## Ru(EtCp)2 adsorbed on fluorinated monoclinic ZrO2(-111), with 18.0 F per nm², coverage 0.75 × 10¹⁴ cm⁻², molecular state
r2SCAN+rVV10 results
remark: the surface is metastable, as it has a lower form
shortest nonbonded distance from adsorbate C to surface Zr: 3.60 Å
largest change in C-C bond length on adsorption: 0.012 Å